Calculated properties

amorphous Si3N4 surface with 4.3 NH2 nm⁻² and 4.3 NH nm⁻², inhibitor layer of benzoic acid (bound by PhCOOH + NH2* → C7H5O2* + NH3), 1.16 nm² surface unit cell by r2SCAN+rVV10 (remark: this method missed its lab check on layers' densities and losses; one patch of a glass that a learned potential made; the slab has a lower form) -> maximum coverage before sites run out or added molecules gain over 0.6 eV less than the first 4.3 molecules per nm²
amorphous HfO2 film surface with an areal OH density of 6.7/nm², inhibitor layer of hexamethyldisilazane (bound by SiMe3(NHSiMe3) + H* → SiC3H9* + SiC3H11N), 1.19 nm² surface unit cell by rev-vdW-DF2//r2SCAN+rVV10 (remark: r2SCAN+rVV10 missed its lab check on layers' densities and losses; one patch of a glass that a learned potential made; this layer may not form) -> maximum coverage before sites run out or added molecules gain over 0.5 eV less than the first 2.5 molecules per nm²
amorphous Al2O3 film surface with an areal OH density of 7.2/nm², inhibitor layer of (3-aminopropyl)triethoxysilane (bound by APTES + OH* → SiC9H22NO3* + H2O), 1.11 nm² surface unit cell by HSE06-D3(BJ)//r2SCAN+rVV10 (remark: r2SCAN+rVV10 missed its lab check on layers' densities and losses; another form of the layer is likelier; one patch of a glass that a learned potential made; some protons have moved; the full layer is unfavourable at 200 °C and 100 Pa; the slab has a lower form) -> maximum coverage before sites run out or added molecules gain over 0.8 eV less than the first 2.7 molecules per nm²
bare Cu(111) surface, inhibitor layer of phenol (bound by phenol → C6H5O* + ½ H2), 1.48 nm² surface unit cell by r2SCAN+rVV10 (remark: this method missed its lab check on layers' densities and losses; the full layer is bonded otherwise than a lone molecule) -> maximum coverage before sites run out or added molecules gain over 0.5 eV less than the first 4.7 molecules per nm²
amorphous MoO3 with an OH density of 4.1 nm⁻², as a model of native Mo oxide, inhibitor layer of (dimethylamino)trimethylsilane (bound by SiMe3(NMe2) + H* → SiC3H9* + C2H7N), 1.46 nm² surface unit cell by HSE06-D3(BJ)//r2SCAN+rVV10 (remark: r2SCAN+rVV10 missed its lab check on layers' densities and losses; one patch of a glass that a learned potential made) -> maximum coverage before sites run out or added molecules gain over 0.6 eV less than the first 2.7 molecules per nm²
bare Mo(110) surface, inhibitor layer of methoxytrimethylsilane (bound by SiMe3(OMe) → SiC4H11O* + ½ H2), 1.54 nm² surface unit cell by optB88-vdW//r2SCAN+rVV10 (remark: r2SCAN+rVV10 missed its lab check on layers' densities and losses) -> maximum coverage before sites run out or added molecules gain over 0.9 eV less than the first 2.6 molecules per nm²
(0001) facet of wurtzite-type ZnO bearing 5.6 bridging hydroxyl (OH) groups per square nanometer, inhibitor layer of (dimethylamino)trimethylsilane (bound by SiMe3(NMe2) + H* → SiC3H9* + C2H7N), 1.44 nm² surface unit cell by rev-vdW-DF2//r2SCAN+rVV10 (remark: r2SCAN+rVV10 missed its lab check on layers' densities and losses; this layer may not form) -> maximum coverage before sites run out or added molecules gain over 0.5 eV less than the first 2.8 molecules per nm²
bare Ru(0001) surface, inhibitor layer of methanesulfonic acid (bound by MeSO3H → CH3SO3* + ½ H2), 1.57 nm² surface unit cell by r2SCAN+rVV10 (remark: this method missed its lab check on layers' densities and losses) -> maximum coverage before sites run out or added molecules gain over 1.4 eV less than the first 5.7 molecules per nm²
amorphous SiO2 with 4.1 OH per nm², inhibitor layer of butanethiol (bound by BuSH + OH* → C4H9S* + H2O), 1.45 nm² cell by rev-vdW-DF2//r2SCAN+rVV10 (remark: r2SCAN+rVV10 missed its lab check on layers' densities and losses; one patch of a glass that a learned potential made; the full layer is unfavourable at 200 °C and 100 Pa; the slab has a lower form; this layer may not form) -> maximum coverage before sites run out or added molecules gain over 0.5 eV less than the first 3.4 molecules per nm²
hydroxylated (-111) surface of monoclinic ZrO2, with 4.5 bridging OH groups per nm², inhibitor layer of butanal (bound by butanal + H* → C4H9O*), 1.33 nm² surface unit cell by rev-vdW-DF2//r2SCAN+rVV10 (remark: r2SCAN+rVV10 missed its lab check on layers' densities and losses) -> maximum coverage before sites run out or added molecules gain over 0.5 eV less than the first 3.0 molecules per nm²
bare W(110) surface, inhibitor layer of 1,3-dimethylimidazol-2-ylidene (bound by IMe → C5H7N2* + ½ H2), 1.48 nm² surface unit cell by RPBE//r2SCAN+rVV10 (remark: r2SCAN+rVV10 missed its lab check on layers' densities and losses; the full layer is bonded otherwise than a lone molecule) -> maximum coverage before sites run out or added molecules gain over 2.0 eV less than the first 3.4 molecules per nm²
bare TiN(100), inhibitor layer of CF3COOH (bound by CF3COOH → C2O2F3* + ½ H2), 1.78 nm² cell by optB88-vdW//r2SCAN+rVV10 (remark: r2SCAN+rVV10 missed its lab check on layers' densities and losses) -> maximum coverage before sites run out or added molecules gain over 2.0 eV less than the first 5.6 molecules per nm²
amorphous TiO2 film surface with an areal OH density of 4.1/nm², inhibitor layer of trimethoxy(propyl)silane (bound by Si(nPr)(OMe)3 + H* → SiC5H13O2* + CH4O), 1.46 nm² surface unit cell by rev-vdW-DF2//r2SCAN+rVV10 (remark: r2SCAN+rVV10 missed its lab check on layers' densities and losses; one patch of a glass that a learned potential made; sensitive to the site) -> maximum coverage before sites run out or added molecules gain over 0.8 eV less than the first 2.0 molecules per nm²
Si(100)-(2×1), with one H on each dimer atom, inhibitor layer of ethanol (bound by EtOH → C2H5O* + H*, opening a bond of the surface), 1.18 nm² cell by rev-vdW-DF2//r2SCAN+rVV10 (remark: r2SCAN+rVV10 missed its lab check on layers' densities and losses; this layer may not form) -> maximum coverage before sites run out or added molecules gain over 0.5 eV less than the first 3.4 molecules per nm²
amorphous Ta2O5 film surface with an areal OH density of 4.7/nm², inhibitor layer of ethanol (bound by EtOH + OH* → C2H5O* + H2O), 1.27 nm² surface unit cell by HSE06-D3(BJ)//r2SCAN+rVV10 (remark: r2SCAN+rVV10 missed its lab check on layers' densities and losses; one patch of a glass that a learned potential made; the slab has a lower form) -> maximum coverage before sites run out or added molecules gain over 0.7 eV less than the first 4.7 molecules per nm²
model native oxide of W: a-WO3, 4.1 OH nm⁻², inhibitor layer of pyridine (bound by pyridine + H* → C5H6N*), 1.46 nm² surface unit cell by optB88-vdW//r2SCAN+rVV10 (remark: r2SCAN+rVV10 missed its lab check on layers' densities and losses; one more molecule would fit; one patch of a glass that a learned potential made; this layer may not form) -> maximum coverage before sites run out or added molecules gain over 0.5 eV less than the first 1.4 molecules per nm²
bare Pt(111) surface, inhibitor layer of bis(dimethylamino)dimethylsilane (bound by SiMe2(NMe2)2 → SiC6H17N2* + ½ H2), 1.67 nm² surface unit cell by RPBE//r2SCAN+rVV10 (remark: r2SCAN+rVV10 missed its lab check on layers' densities and losses; another form might fill its gaps) -> maximum coverage before sites run out or added molecules gain over 1.2 eV less than the first 1.2 molecules per nm²
model Ru native oxide: disordered RuO2 overlayer on Ru(0001), 3.8 OH per nm², inhibitor layer of bis(dimethylamino)dimethylsilane (bound by SiMe2(NMe2)2 + H* → SiC4H12N* + C2H7N), 1.57 nm² surface unit cell by RPBE//r2SCAN+rVV10 (remark: r2SCAN+rVV10 missed its lab check on layers' densities and losses; its electronic state is in doubt; one patch of a glass that a learned potential made) -> maximum coverage before sites run out or added molecules gain over 1.3 eV less than the first 1.9 molecules per nm²
bare (001) face of TiSi2 in the C54 structure (Strukturbericht notation), inhibitor layer of 3-hexyne (bound by hexyne → C6H9* + H*), 1.57 nm² surface unit cell by rev-vdW-DF2//r2SCAN+rVV10 (remark: r2SCAN+rVV10 missed its lab check on layers' densities and losses; the slab has a lower form) -> maximum coverage before sites run out or added molecules gain over 1.9 eV less than the first 2.6 molecules per nm²